## In₂GaP₃ (#119), (100) facet, 8.1 Å film
PBE+D3(BJ) results
ionization potential (IP): 5.20 eV

## Ti₃Ta₃Al₂C₄ (#156), Ga_Al (next to 6 Al and 6 Ta), 1 in 8
GGA-PBE results
electronic DOS in a window of about ±0.4 eV centered on the Fermi energy: 0.318 states/eV per atom

## Sn₂S₃Te (#46)
LAK results
electronic DOS in a window of about ±0.4 eV centered on the Fermi energy: 0.105 states/eV per atom

## GeSiCSn (#156), Si_Ge×, 36-atom cell
GGA-PBE results
mean outward NN displacement Δr around the defect: -0.033 Å
maximum host-atom displacement: 0.034 Å

## Hf₂MoWO₁₀ (#8)
PET-MAD-S 1.6 (machine-learned potential) results
highest Γ-point phonon frequency of the simulation cell: 981.8 cm^-1

## Mg3Sn (P63/mmc), (0001) surface, 12.9 Å film
r²SCAN+SOC results
remark: doubtful: it includes the strain energy of another functional's geometry
surface formation energy: 0.54 J/m^2

## SrZrN₂ (#166)
DFT-LDA results
computed energy gap between occupied and unoccupied states: 0.126 eV

## BaSrTiSnO₆ (#82)
PET-OMat-S (machine-learned potential) results
volume per atom: 13.5 Å³ per atom